formula  system  theory  remark  result
the gas-phase dissociative ionization e⁻ + BF3(NCMe) → BF3⁺ + MeCN + 2 e⁻  NCMe: acetonitrile  r2SCAN-D4//ωB97X-D3(BJ)  not checked against measurements  thermodynamic threshold (T = 0 K) 15.15 eV
amorphous Ga-Zn-O with Ga:Zn = 1:2  Ga atom (bonded to 4 O; 2.29 Å from the defect) at interstitial H (charge -1; as a hydroxyl; nearest metals Ga at 2.3 Å, Zn at 2.4 Å, Ga at 2.7 Å, Ga at 2.8 Å and Zn at 2.9 Å)  r2SCAN  not checked against measurements; a learned potential made the glass; metals trap two of the electrons, and in HSE06 such forms are almost never as stable as charge +1; without the cell's charged background, about 0.2 eV higher per unit of positive charge; with the core hole its sign may differ  Ga 1s binding energy shift in the initial-state approximation, relative to the Ga mean in the pristine film 0.18 eV; initial-state gallium 1s core-electron binding energy minus that of the same atom without the defect 0.43 eV
6-cation-layer free-standing (001) slab of C2/m θ-Al2O3  Miller indices referred to a 11.8 × 2.9 × 5.6 Å cell, 2×1 surface cell, 2 NH3 adsorbed per 34 Å² cell on each surface  LDA on r2SCAN+rVV10 geometries  not checked against measurements; sensitive to the arrangement of H  abs(E_vac(top face) − E_vac(bottom face)) 0.00 eV
BC_ad → B_ad + Cad on TaSi2(10-12) (Si termination)  -  rev-vdW-DF2  this method missed its lab check  barrier height from the adsorbed reactant to the transition state 1.53 eV